Relaxed structures from a DFT study of S on Zn's site at the perfect screw dislocation in ZnS (F-43m)

They can include metastable forms and reference structures, such as a clean host or a free molecule. Learned potentials proposed many of the starting structures, and made any amorphous part.

The defect in the dipole's cell (S289Zn287), relaxed in r2SCAN:
576
Lattice="20.1315 -18.6379 1.9058 19.5898 18.6379 -1.9058 0 0 15.2456" pbc="T T T"
Zn 13.938 9.676 -0.76
S 13.939 12.005 -0.821
Zn 27.164 9.763 -0.688
S 18.358 8.9 -0.578
S 24.967 8.974 -0.557
Zn 16.137 12.771 -0.578
S 22.765 5.839 -0.46
Zn 18.354 6.569 -0.508
Zn 24.951 6.646 -0.531
Zn 20.55 9.697 -0.517
S 20.553 12.026 -0.466
Zn 22.744 12.827 -0.462
S 16.126 15.094 -0.44
Zn 22.765 3.509 -0.307
S 22.718 15.155 -0.277
Zn 18.309 15.891 -0.287
S 1.934 -0.395 0.068
Zn 37.227 0.348 0.056
Zn 27.238 0.4 0.138
Zn 4.101 0.424 0.163
S 31.22 0.921 0.237
Zn 25.148 -2.691 0.349
Zn 11.928 -2.747 0.402
S 8.494 -0.35 0.381
S 4.046 2.744 0.422
S 29.591 -3.427 0.558
Zn 6.232 3.533 0.607
Zn 32.89 3.529 0.648
S 6.229 5.859 0.664
Zn 29.628 -5.771 0.757
S 32.734 5.833 0.808
Zn 8.435 6.606 0.889
Zn 10.626 9.719 0.931
Zn 31.774 -2.712 1.04
Zn 9.792 -5.761 1.13
S 10.664 2.677 1.071
S 30.61 2.786 1.119
S 12.85 5.781 1.123
Zn 10.652 0.351 1.161
Zn 28.248 6.651 1.173
S 15.047 8.888 1.163
S 28.272 8.974 1.197
S 7.586 -6.544 1.315
Zn 12.87 3.445 1.284
Zn 15.05 6.558 1.272
Zn 17.246 9.668 1.315
S 17.247 11.996 1.332
S 9.812 -3.43 1.352
S 19.464 5.804 1.412
S 26.059 5.871 1.371
Zn 21.654 6.605 1.439
S 21.66 8.935 1.39
Zn 23.852 9.736 1.357
S 23.859 12.067 1.431
Zn 19.438 12.791 1.442
S 17.281 2.674 1.48
Zn 26.048 3.545 1.504
Zn 5.309 -2.667 1.596
S 15.134 -0.466 1.593
S 23.87 2.732 1.608
Zn 19.47 3.474 1.563
S 19.42 15.117 1.606
S 31.75 -0.374 1.747
Zn 17.316 0.345 1.704
Zn 21.601 15.926 1.65
S 21.724 -0.401 1.843
S 38.384 -0.426 1.917
Zn 23.903 0.4 1.883
S 28.399 -0.294 1.997
Zn 33.989 0.306 2.008
Zn 0.831 0.387 1.986
S 19.651 -3.523 2.089
Zn 15.255 -2.771 2.089
Zn 21.837 -2.724 2.128
S 5.204 -0.362 2.052
S 17.575 -15.967 2.33
Zn 19.765 -15.169 2.291
Zn 19.699 -5.849 2.301
S 13.084 -3.567 2.315
S 26.275 -3.471 2.281
Zn 7.367 0.448 2.288
S 19.748 -12.836 2.417
Zn 21.942 -12.04 2.433
S 21.934 -9.709 2.426
Zn 17.529 -8.969 2.447
S 17.509 -6.643 2.354
S 24.116 -6.588 2.375
Zn 28.445 -2.564 2.386
Zn 15.363 -12.068 2.527
Zn 24.131 -8.918 2.497
Zn 26.316 -5.798 2.485
S 33.854 2.636 2.531
S 7.348 2.763 2.524
S 15.328 -9.745 2.58
Zn 13.103 -5.88 2.555
S 28.557 -9.698 2.682
S 30.745 -6.584 2.693
S 9.543 5.81 2.824
Zn 31.606 6.57 2.762
Zn 10.894 -8.917 2.886
S 32.954 -3.509 2.949
Zn 9.547 3.477 2.931
S 11.731 8.912 2.864
S 10.897 -6.585 2.991
Zn 32.956 -5.839 2.957
S 29.392 5.784 3.01
Zn 11.746 6.579 3
Zn 13.937 9.67 3.046
S 13.934 11.997 2.981
Zn 27.161 9.759 3.119
Zn 6.467 -5.779 3.246
S 11.821 -0.527 3.22
S 13.972 2.647 3.224
Zn 29.244 3.468 3.21
S 16.157 5.777 3.2
S 18.354 8.9 3.232
Zn 16.133 12.759 3.233
Zn 18.352 6.57 3.303
Zn 24.949 6.64 3.281
S 24.964 8.97 3.253
Zn 20.547 9.697 3.295
S 20.549 12.027 3.345
Zn 35.152 -2.758 3.375
Zn 8.604 -2.621 3.403
Zn 13.992 0.306 3.447
S 27.097 2.725 3.434
Zn 16.165 3.444 3.359
S 22.762 5.838 3.352
Zn 22.74 12.828 3.35
S 16.131 15.078 3.371
S 6.434 -3.446 3.461
S 20.58 2.704 3.489
Zn 22.765 3.508 3.498
S 22.716 15.156 3.535
Zn 18.308 15.885 3.526
S 18.435 -0.429 3.645
Zn 20.617 0.375 3.721
Zn 27.141 0.371 3.738
S 35.176 -0.468 3.811
S 24.973 -0.395 3.829
S 1.936 -0.392 3.874
Zn 37.318 0.347 3.859
S 16.362 -3.557 4.015
Zn 18.541 -2.75 3.973
Zn 4.104 0.424 3.972
S 22.946 -3.503 4.062
Zn 25.139 -2.717 4.144
S 20.882 -15.93 4.181
Zn 23.067 -15.127 4.238
S 20.803 -6.621 4.219
Zn 11.926 -2.749 4.213
S 8.494 -0.352 4.192
S 4.047 2.744 4.233
Zn 16.466 -15.207 4.28
S 23.052 -12.799 4.342
Zn 18.638 -12.077 4.333
Zn 20.822 -8.951 4.326
Zn 16.398 -5.88 4.257
Zn 22.997 -5.83 4.26
S 16.44 -12.869 4.418
S 18.627 -9.745 4.35
S 25.243 -9.684 4.419
S 27.432 -6.581 4.417
S 29.623 -3.451 4.355
Zn 6.233 3.531 4.418
Zn 25.248 -12.013 4.462
Zn 14.21 -8.992 4.503
S 14.207 -6.666 4.451
Zn 32.741 3.425 4.513
S 6.227 5.857 4.476
Zn 27.447 -8.913 4.562
Zn 29.631 -5.781 4.562
S 32.704 5.767 4.632
Zn 8.434 6.601 4.7
Zn 10.623 9.706 4.743
S 11.996 -9.736 4.758
Zn 9.79 -5.764 4.941
Zn 31.839 -2.805 4.882
S 32.057 -0.547 4.91
S 10.664 2.675 4.882
S 12.849 5.778 4.935
Zn 28.269 6.616 4.95
Zn 10.652 0.349 4.972
S 30.473 2.8 5.025
S 15.045 8.885 4.975
S 28.276 8.948 4.986
S 7.584 -6.548 5.125
Zn 12.87 3.443 5.096
Zn 15.05 6.556 5.083
Zn 17.243 9.663 5.129
S 17.245 11.99 5.147
S 9.81 -3.433 5.163
S 19.462 5.804 5.224
S 26.066 5.863 5.176
S 21.658 8.936 5.202
Zn 23.85 9.736 5.167
S 23.856 12.067 5.242
Zn 30.235 0.555 5.325
S 17.28 2.675 5.292
Zn 26.028 3.539 5.338
Zn 21.652 6.605 5.251
Zn 19.435 12.787 5.256
Zn 5.307 -2.667 5.409
S 15.131 -0.467 5.405
S 23.857 2.73 5.427
Zn 19.469 3.474 5.374
S 19.419 15.113 5.422
Zn 17.312 0.345 5.516
Zn 21.599 15.924 5.465
S 21.72 -0.403 5.659
S 38.414 -0.433 5.743
Zn 23.896 0.405 5.704
S 28.243 -0.376 5.766
Zn 33.965 0.283 5.817
Zn 0.852 0.387 5.804
S 19.648 -3.528 5.901
Zn 15.253 -2.772 5.901
Zn 21.834 -2.728 5.939
S 5.204 -0.362 5.864
Zn 19.769 -15.164 6.107
Zn 19.693 -5.855 6.112
S 13.082 -3.569 6.126
S 26.278 -3.474 6.091
Zn 7.367 0.447 6.1
S 17.585 -15.971 6.153
S 19.748 -12.834 6.231
Zn 21.942 -12.039 6.246
S 21.933 -9.708 6.239
S 17.503 -6.654 6.165
S 24.114 -6.589 6.187
Zn 28.492 -2.709 6.208
Zn 15.326 -12.102 6.344
Zn 17.515 -8.984 6.258
Zn 24.131 -8.92 6.309
Zn 26.315 -5.808 6.295
S 7.349 2.762 6.335
S 15.316 -9.77 6.393
Zn 13.1 -5.883 6.367
S 33.831 2.612 6.361
S 28.553 -9.704 6.494
S 30.744 -6.601 6.505
S 9.543 5.808 6.636
Zn 31.6 6.582 6.573
Zn 10.892 -8.923 6.695
Zn 9.548 3.475 6.742
S 11.731 8.906 6.678
S 10.895 -6.591 6.799
Zn 32.966 -5.896 6.792
S 32.979 -3.592 6.799
Zn 11.745 6.574 6.812
S 13.944 11.972 6.817
S 29.37 5.889 6.86
Zn 13.941 9.651 6.869
Zn 27.169 9.748 6.915
S 11.82 -0.527 7.032
S 13.973 2.648 7.037
Zn 29.314 3.582 6.956
S 16.156 5.779 7.014
S 18.353 8.9 7.047
Zn 6.464 -5.78 7.055
Zn 18.352 6.569 7.118
Zn 24.956 6.641 7.087
S 24.968 8.969 7.059
Zn 20.547 9.696 7.108
Zn 16.136 12.754 7.051
Zn 35.15 -2.783 7.186
Zn 8.601 -2.622 7.215
S 27.152 2.769 7.247
Zn 16.166 3.446 7.173
S 22.766 5.84 7.161
S 20.547 12.026 7.16
Zn 22.739 12.826 7.163
S 16.132 15.072 7.192
S 6.431 -3.447 7.273
Zn 13.992 0.307 7.26
S 20.576 2.704 7.302
Zn 22.757 3.512 7.317
Zn 18.307 15.882 7.341
S 22.712 15.154 7.351
S 18.431 -0.43 7.456
Zn 20.61 0.376 7.533
S 35.172 -0.488 7.612
S 25.005 -0.38 7.636
Zn 27.153 0.46 7.626
S 1.944 -0.395 7.695
Zn 37.31 0.339 7.666
S 16.361 -3.557 7.825
Zn 18.54 -2.75 7.784
Zn 4.109 0.424 7.787
S 22.955 -3.496 7.871
S 20.887 -15.93 7.994
Zn 23.07 -15.125 8.05
S 20.804 -6.621 8.03
Zn 11.926 -2.749 8.024
Zn 25.149 -2.71 7.957
S 8.491 -0.352 8.006
S 4.052 2.744 8.043
Zn 16.439 -15.222 8.092
Zn 18.627 -12.083 8.144
Zn 20.818 -8.952 8.137
Zn 16.399 -5.88 8.067
Zn 22.998 -5.826 8.072
S 16.429 -12.881 8.229
S 23.053 -12.798 8.154
S 18.622 -9.749 8.161
S 25.243 -9.682 8.231
S 27.434 -6.579 8.229
S 29.634 -3.455 8.183
Zn 6.237 3.533 8.229
Zn 25.249 -12.012 8.274
Zn 14.213 -8.989 8.314
S 14.209 -6.664 8.261
Zn 32.725 3.431 8.331
S 6.229 5.859 8.286
Zn 27.448 -8.913 8.373
Zn 29.64 -5.794 8.374
S 32.699 5.776 8.443
Zn 8.436 6.603 8.511
S 12.001 -9.723 8.569
S 32.026 -0.482 8.607
Zn 10.626 9.708 8.554
Zn 9.79 -5.765 8.749
Zn 31.859 -2.752 8.655
S 10.664 2.675 8.694
S 12.849 5.78 8.748
Zn 10.65 0.349 8.784
S 30.453 2.842 8.844
Zn 28.253 6.664 8.788
S 15.046 8.886 8.801
S 28.27 8.987 8.81
S 7.586 -6.555 8.927
Zn 12.869 3.444 8.908
Zn 15.05 6.556 8.9
Zn 17.244 9.665 8.945
S 9.811 -3.434 8.973
S 19.467 5.804 9.036
S 26.062 5.875 8.993
S 21.664 8.934 9.012
Zn 23.857 9.732 8.977
S 17.243 11.993 8.968
S 17.282 2.676 9.106
Zn 26.039 3.553 9.148
Zn 21.659 6.604 9.064
S 23.862 12.063 9.051
Zn 19.434 12.789 9.071
Zn 5.304 -2.668 9.222
S 15.134 -0.465 9.217
Zn 30.256 0.606 9.239
S 23.867 2.735 9.234
Zn 19.472 3.474 9.191
S 19.411 15.115 9.242
Zn 17.316 0.346 9.33
Zn 21.593 15.924 9.28
S 21.721 -0.402 9.464
Zn 23.893 0.409 9.507
S 28.257 -0.357 9.587
S 38.408 -0.436 9.557
Zn 33.941 0.285 9.583
Zn 0.847 0.385 9.618
S 19.65 -3.527 9.71
Zn 15.255 -2.77 9.712
Zn 21.835 -2.726 9.749
S 5.2 -0.362 9.683
Zn 19.763 -15.168 9.914
Zn 19.694 -5.854 9.923
S 13.084 -3.565 9.937
S 26.278 -3.469 9.903
Zn 7.363 0.448 9.914
S 17.579 -15.979 9.959
S 19.744 -12.837 10.04
S 21.931 -9.708 10.049
S 17.505 -6.653 9.976
S 24.115 -6.587 9.998
Zn 28.487 -2.703 10.024
Zn 36.026 3.417 9.989
Zn 21.938 -12.04 10.056
Zn 17.515 -8.983 10.07
Zn 24.129 -8.918 10.12
Zn 26.316 -5.806 10.106
S 7.348 2.764 10.148
Zn 15.322 -12.102 10.154
S 15.317 -9.769 10.204
Zn 13.103 -5.878 10.178
S 33.83 2.613 10.166
S 28.555 -9.702 10.305
S 30.746 -6.597 10.32
S 9.544 5.811 10.447
Zn 31.595 6.593 10.378
Zn 10.894 -8.912 10.505
S 11.732 8.916 10.492
S 10.898 -6.58 10.611
Zn 32.962 -5.872 10.598
S 32.967 -3.561 10.598
Zn 9.548 3.478 10.554
Zn 11.746 6.582 10.625
S 13.929 12.007 10.638
S 29.364 5.909 10.682
Zn 13.936 9.678 10.684
Zn 27.164 9.765 10.739
S 11.821 -0.525 10.843
S 13.973 2.649 10.849
Zn 29.302 3.603 10.767
S 16.159 5.778 10.826
Zn 6.47 -5.784 10.861
Zn 18.354 6.569 10.928
Zn 24.958 6.64 10.91
S 18.358 8.899 10.858
S 24.969 8.97 10.876
Zn 20.552 9.695 10.918
Zn 16.13 12.767 10.866
Zn 35.142 -2.774 10.995
Zn 8.604 -2.621 11.024
Zn 16.166 3.445 10.984
S 22.769 5.838 10.976
S 20.554 12.025 10.969
Zn 22.745 12.825 10.972
S 16.109 15.09 11.015
S 6.435 -3.449 11.081
Zn 13.992 0.308 11.071
S 20.588 2.705 11.115
S 27.146 2.775 11.061
Zn 22.775 3.509 11.136
S 22.718 15.154 11.158
Zn 18.292 15.887 11.157
S 18.441 -0.427 11.268
Zn 20.624 0.377 11.349
S 35.147 -0.471 11.403
S 24.986 -0.381 11.439
Zn 27.126 0.466 11.441
S 1.927 -0.394 11.516
Zn 37.297 0.341 11.472
S 16.366 -3.554 11.636
Zn 18.545 -2.747 11.595
Zn 4.096 0.423 11.604
S 22.95 -3.497 11.681
S 20.893 -15.931 11.797
S 20.803 -6.62 11.841
Zn 11.928 -2.746 11.835
Zn 25.142 -2.708 11.771
S 8.493 -0.351 11.816
Zn 23.074 -15.125 11.858
Zn 20.819 -8.951 11.948
Zn 16.402 -5.876 11.878
Zn 22.997 -5.826 11.884
S 4.047 2.744 11.856
S 16.43 -12.88 12.038
S 23.055 -12.797 11.962
Zn 18.627 -12.082 11.954
S 18.623 -9.748 11.972
S 25.244 -9.681 12.041
S 27.432 -6.577 12.04
S 29.624 -3.451 11.992
Zn 6.233 3.533 12.042
Zn 25.25 -12.011 12.084
Zn 14.214 -8.984 12.123
S 14.211 -6.659 12.072
Zn 32.715 3.443 12.123
S 6.229 5.86 12.098
Zn 27.448 -8.912 12.184
Zn 29.635 -5.79 12.186
S 32.7 5.786 12.245
Zn 8.436 6.607 12.323
S 12.001 -9.712 12.38
Zn 31.842 -2.733 12.448
S 31.988 -0.462 12.437
Zn 10.626 9.722 12.368
S 10.664 2.677 12.506
Zn 9.792 -5.759 12.561
Zn 10.652 0.351 12.595
S 30.454 2.817 12.627
S 12.85 5.782 12.559
Zn 28.253 6.672 12.609
S 15.048 8.89 12.604
S 28.271 8.994 12.629
S 7.586 -6.542 12.744
Zn 12.87 3.446 12.72
Zn 15.051 6.559 12.709
S 9.812 -3.428 12.785
S 19.466 5.804 12.847
S 26.069 5.869 12.814
S 21.664 8.935 12.824
Zn 17.247 9.668 12.753
Zn 23.856 9.736 12.79
S 17.249 11.995 12.772
S 17.283 2.675 12.915
Zn 21.656 6.605 12.874
S 23.862 12.067 12.864
Zn 19.44 12.789 12.878
Zn 5.31 -2.669 13.03
S 15.135 -0.464 13.027
Zn 19.472 3.474 12.998
Zn 26.067 3.54 12.991
S 19.419 15.115 13.043
Zn 17.317 0.346 13.139
S 23.886 2.734 13.055
Zn 21.6 15.924 13.085
Zn 30.198 0.578 13.184
S 21.739 -0.397 13.281
Zn 33.938 0.326 13.347
Zn 23.922 0.406 13.342
S 28.182 -0.375 13.383
S 38.36 -0.43 13.386
Zn 0.813 0.382 13.437
S 19.654 -3.523 13.522
Zn 15.257 -2.769 13.523
S 5.203 -0.363 13.49
Zn 21.84 -2.721 13.564
Zn 19.78 -15.164 13.717
Zn 19.698 -5.85 13.735
S 13.086 -3.562 13.748
S 26.259 -3.477 13.715
Zn 7.365 0.449 13.723
S 17.599 -15.973 13.751
S 19.751 -12.833 13.848
S 17.508 -6.649 13.787
S 24.111 -6.589 13.809
Zn 28.458 -2.696 13.823
Zn 21.944 -12.038 13.866
S 21.934 -9.707 13.86
Zn 17.519 -8.979 13.88
Zn 24.131 -8.919 13.931
Zn 26.31 -5.809 13.919
S 33.896 2.663 13.925
Zn 15.325 -12.096 13.961
S 15.32 -9.763 14.013
Zn 13.105 -5.875 13.988
S 7.347 2.764 13.959
S 28.557 -9.696 14.116
S 30.741 -6.58 14.136
Zn 31.612 6.606 14.178
Zn 10.894 -8.905 14.316
S 9.544 5.813 14.258
S 11.733 8.918 14.3
S 10.898 -6.575 14.423
Zn 32.946 -5.825 14.42
S 32.926 -3.489 14.435
Zn 9.547 3.479 14.365
Zn 11.746 6.583 14.435
Zn 29.33 3.616 14.526
S 29.385 5.911 14.497
S 16.159 5.778 14.635
Zn 6.47 -5.78 14.678
S 11.822 -0.525 14.655
S 13.973 2.648 14.659
Zn 35.123 -2.756 14.822
Zn 8.606 -2.62 14.836
Zn 16.167 3.445 14.794
S 6.436 -3.446 14.894
Zn 13.993 0.308 14.882
S 20.581 2.705 14.923
S 27.203 2.746 14.886
S 18.437 -0.428 15.078
S 35.036 -0.444 15.24
Zn 20.619 0.376 15.154
S 25.031 -0.368 15.268
S 16.365 -3.552 15.447
Zn 18.545 -2.747 15.406
S 22.955 -3.492 15.495
S 20.881 -15.932 15.614
Zn 16.492 -15.188 15.679
Zn 23.067 -15.128 15.672
S 20.808 -6.615 15.653
Zn 16.404 -5.874 15.689
Zn 23.002 -5.82 15.697
S 16.449 -12.854 15.844
S 23.053 -12.799 15.775
Zn 18.646 -12.068 15.762
S 18.631 -9.737 15.783
Zn 20.826 -8.944 15.76
Zn 25.249 -12.012 15.896
S 25.245 -9.682 15.852
Zn 14.219 -8.979 15.932
S 14.213 -6.655 15.883
S 27.432 -6.574 15.852
Zn 27.449 -8.909 15.997
S 12.005 -9.704 16.189
